{"formula": "Ga on Si's site near the interface of amorphous SiO2 on amorphous InGaZnO4", "case": "1.9 Å into the amorphous SiO2 from interface 1, at a site bonded to 4 O", "xc": "HISS", "remark": "one site in one model; shallow levels aren't counted", "stable charge with the Fermi level at the VBM of amorphous InGaZnO4 [e]": 0.00, "stable charge with the Fermi level at the CBM of amorphous InGaZnO4 [e]": -1}
{"formula": "O vacancy with 2 N in place of 2 O beside it near the interface of amorphous Al2O3 on amorphous InGaZnO4", "case": "distance from interface 1 into the amorphous Al2O3: 5.1 Å", "xc": "HSE06", "remark": "one site in one model; shallow levels aren't counted; the defect moves or rebonds away from this site; includes a wider rearrangement of the stack; a more oxidized form may be more stable", "stable charge with the Fermi level at the VBM of amorphous InGaZnO4 [e]": 6}